Calculated properties

| Compound | Space group | Case | Theory | Remark | Surface energy [J/m²] |
|---|---|---|---|---|---|
| cubic Hg₁₂Mg₁₇ | I-43m, No. 217 | (310)-oriented surface | r²SCAN | perhaps lowered by a distortion | 0.60 |